- KNa2P (space group Pmmn), (100) surface, 9.8 Å film: PBEsol electron affinity 2.86 eV
- BaLaAgS3 (space group P2_1/m), (010) surface, 6.4 Å film: vdW-DF2 electron affinity 3.41 eV
- Cd4SnS3Te2 (space group R3m), (11-20) surface, 4.1 Å film: PBEsol electron affinity 3.42 eV
- SrB2C2 (space group P4/mbm), (100) surface, 8.1 Å film: HSE06 electron affinity 3.03 eV
- BeZn2STe2 (space group P6_3mc), (10-10) surface, 6.9 Å film: PBEsol electron affinity 3.56 eV
- CdInSbS (space group R3m), (11-20) surface, 11.0 Å film: TM electron affinity 3.99 eV
- Sr2Bi2O2Se3 (space group C2/m), (010) surface, 8.1 Å film: r2SCAN electron affinity 2.81 eV
- YTaO4 (space group Pmn2_1), (100) surface, 7.1 Å film: PBEsol electron affinity 2.60 eV
- Sr3Al2O6 (space group I4/mmm), (101) surface, 7.4 Å film: r2SCAN+D4 electron affinity 1.78 eV
- Sr2Ca2Bi2S (space group I4/mmm), (100) surface, 5.2 Å film: r2SCAN electron affinity 2.06 eV
- MgCd4O5 (space group I4/mmm), (110) surface, 6.9 Å film: PBEsol electron affinity 4.64 eV
- Bi3GaO6 (space group P2_1/c), (001) surface, 4.1 Å film: HSE06 (remark: doubtful: the cell's symmetry or starting geometry may have kept it from a lower structure) electron affinity 2.60 eV
- wurtzite LiBr, (10-10) surface, 7.2 Å film: PBEsol+D3 electron affinity 2.14 eV
- Ge4SSe3, B_Ge (site 3 of 4) in a sheet, 1 in 16: HISS electron affinity 3.42 eV
- Ca2SnSe4 (space group Pbam), (010) surface, 17.5 Å film: r2SCAN electron affinity 4.65 eV
- Pd2GeO6 (space group C2/m), sheet, 3 layers: HSE06+D3(BJ) electron affinity 6.27 eV
- BaCu2Se2 (space group P-3m1), (11-20) surface, 4.2 Å film: HISS+SOC electron affinity 1.82 eV
- CaSnO3 (space group Pnma), (100) surface, 11.4 Å film: r2SCAN+rVV10 electron affinity 4.39 eV
- BeCd2SeTe2 (space group Imm2), (010) surface, 4.3 Å film: HSEsol electron affinity 2.99 eV
- Cs2AgIrCl6 (space group Fm-3m), (110) surface, 14.2 Å film: mBEEF electron affinity 5.08 eV
- BaSrTe2 (space group R3m), (11-20) surface, 7.0 Å film: TM electron affinity 2.34 eV
- CsSrSbBr6 (space group P312), (11-20) surface, 3.8 Å film: PBEsol (remark: doubtful: the cells may differ in a second way, such as a distortion that only some of them made, so their differences needn't come from the stated change) electron affinity 4.01 eV
- LiAgMoO4 (space group I-4), (100) surface, 12.6 Å film: HSEsol electron affinity 3.82 eV
- TlHfS2F (space group P2_1/m), (010) surface, 7.3 Å film: PBEsol electron affinity 3.68 eV
- CsHgFCl2 (space group P21/m), (010) surface, 11.2 Å film: HSE06 electron affinity 3.03 eV
- CaHgO2 (space group R-3m), (11-20) surface, 3.6 Å film: HSE12 electron affinity 1.92 eV
- GaAlSe3, 2D sheet: r2SCAN electron affinity 3.92 eV
- Fr2AsOF5 (space group I4mm), (100) surface, 9.5 Å film: PBEsol (remark: doubtful: the cell isn't fully relaxed) electron affinity 2.77 eV
- SrZnO2 (space group Pnma), (100) surface, 11.6 Å film: BEEF-vdW (remark: doubtful: the cells may differ in a second way, such as a distortion that only some of them made, so their differences needn't come from the stated change) electron affinity 4.17 eV
- InGaTe2 (space group P-3m1), sheet, 2 layers: HSE06+D3 electron affinity 3.80 eV
- MgTiN2 (space group R-3m), (11-20) surface, 4.5 Å film: PBEsol electron affinity 3.90 eV
- perovskite YGaO3, (001) surface, 10.5 Å film: GAM electron affinity 3.20 eV